{"formula": "monoclinic BaCoTe2O8", "sg": "C2/m, No. 12", "xc": "r²SCAN+rVV10", "highest spin moment of any atom [Bohr magnetons]": 2.608}